formula  symmetry  case  method  remark  result
HfSi2  C2/c  Be at the Si position (BeSi) (next to 4 Hf and 4 Si), 1 out of 20  GGA-PBEsol  -  energy of substitution 0.51 eV
ordered W0.5Mo0.5S1.5Se0.5  C2/m  two-dimensional (2D) nanosheet, 3-layer  HSE06+D3(BJ)  doubtful  CBM depth below vacuum 3.84 eV
HfGeSi2O8(100) surface  Cmm2  9.2 Å slab  HISS  -  theoretical energy band gap 3.83 eV
ordered Mg0.25Cd0.5Hg0.25S  I-42m  As at the S position (AsS), 1 out of 16  HSE  doubtful: the run may have ended in a false, metastable or unconverged electronic or spin state  theoretical largest gap near E_F 0.980 eV; theoretical occupied-unoccupied gap 0.000 eV
Y5P4S(100) surface  I4/m  8.8 Å slab  TASK  -  WF 2.72 eV
InB3P2As2  Amm2  Cd at the In position (CdIn), x_Cd = 16.7%  TASK  -  electronic density of states near the Fermi level (within about 0.4 eV) 0.058 states/eV per atom
TbNi2P2  I4/mmm  (100) surface, 7.7 Å film  GGA-PBEsol  -  total magnetic moment per atom 1.19 μ_B/atom
YTaN2O  Ima2  -  GGA-PBEsol  -  cell length a 7.770 angstrom; b-axis length 5.586 angstrom; cell parameter along the c axis 5.638 angstrom; theoretical density 8.519 g/cc; mean NN distance 2.072 angstrom; average bond length from Ta to its 6 closest atoms 2.049 angstrom